According to HSE06, In substituting for Zn (9-fold site) in Pt2Zn3Sn2 (P63/mmc) (1 in 18) has a DOS within ~0.4 eV of E_F of 0.225 states/eV per atom.
According to r2SCAN, a neutral silicon-on-nickel antisite (Si_{Ni}) (next to 10 Ni and 2 Si) in Ni8Si (I4/mmm, No. 139) (27-atom host supercell, Ni-rich regime) has an E_f of 0.36 eV.